Simulation summary

PBE gives In3Ga2PAs4 in Imm2 (+2.25% shear strain between [001] and [010]) a strain energy Es of 1.630 meV per atom and a shear stress of 0.871 GPa.